First-principles data

Calculations on gaseous TaHCl4⁺ (doublet, cation of: tetrachlorohydridotantalum) with ωB97X-D3(BJ) yield a zero-point energy of 0.231 eV, a smallest harmonic wavenumber of 109 1/cm and a highest harmonic vibrational frequency of 558 1/cm. Calculations on the gas-phase reaction Al(C2H5)2(EtCp) → Al(C2H5)2 + EtCp with a collision-limit estimate on ωB97M(2)//PBE0-D3(BJ) with Lindemann falloff (remark: not checked against measurements) yield a log10 of the upper-bound first-order rate constant (s⁻¹) at 300 °C under 100 Pa of N2 of -10.2. With ωB97X-D3(BJ), we obtain for gaseous TaO(OH)⁺ (doublet, cation of: hydroxooxotantalum) a shortest Ta–O bond length (central atom to ligand) of 1.673 Å, a longest centre–ligand distance r_max(Ta–O) of 1.820 Å and an angle subtended at Ta by two O atoms of 106 degrees. With rev-vdW-DF2//r²SCAN+rVV10, we obtain for XeF2 adsorbed on amorphous SiO2 with 4.1 Si-CH3 per nm² (coverage 0.69 per nm², intact) (remark: not checked against measurements; one small patch, and a learned potential made the glass; at best metastable, as a reacted form is lower in r2SCAN+rVV10) an adsorbate binding energy Eb (more negative = stronger binding) of -0.34 eV.